First-principles data

We ran rev-vdW-DF2 on Cl2Se2Zr [C2/m, no. 12] and found that its calculated band gap is 0.66 eV.

We ran N12-SX on the (010) face of BrTe2ThTl [P2_1/m, no. 11] (8.9 Å film) and found that its calculated band gap is 2.28 eV.

When the (010) surface of Cd2ZnSeTe2 [Cmc21] (11.4 Å film) is calculated with sX-LDA, the calculated band gap is 1.85 eV.

When the (100) surface of Ca2MgAsSb [Cmc21] (6.6 Å film) is calculated with HSE12s+SOC, the calculated band gap is 0.69 eV.

When the (10-10) face of Co3SiTi2 [P6_3/mmc, no. 194] (8.3 Å film) is calculated with r2SCAN+rVV10, the calculated band gap is 0.00 eV.

We ran HSE06 on PdNiCu2 [R-3m] and found that its calculated band gap is 0.00 eV.

When the (001) face of In5Ir2 [C2/c, no. 15] (11.4 Å film) is calculated with HSE06, the calculated band gap is 0.00 eV.

When FeMn5Ni6 [C2/m, no. 12] is calculated with PBEsol+DMFT, the calculated band gap is 0.00 eV.